Ge-substituted Pca2₁ Hf0.5Zr0.5O2, 6.25% of cation sites ((111) epitaxial film, -2% biaxial strain, alloy modeled by one Hf15Zr15Ge2O64 SQS) was studied in r2SCAN (remark: not checked against measurements), where its lattice constant a equals 5.266 Å, its lattice constant b equals 4.993 Å and its lattice constant c equals 5.035 Å.
Within PBEsol, wurtzite AlN with 12.5% Sr and 12.5% Si on the cation sublattice (σ = 0, single SQS configuration, Al36Sr6Si6N48) (remark: not checked against measurements) is found to have a lattice constant a of 3.193 Å and a lattice constant c of 5.113 Å.
Within r2SCAN, w-GaN ((0001) growth plane, -3% biaxial strain) (remark: not checked against measurements) is found to have a lattice constant a of 3.088 Å and a lattice constant c of 5.260 Å.
Within r²SCAN+rVV10, the 180° domain wall on (11-20) in wurtzite Al0.750Sc0.125Y0.125N (the armchair inversion boundary, one random arrangement of 240 sites) is found to have a lattice constant a (of a single domain) of 3.248 Å and a lattice constant c (of a single domain) of 5.079 Å.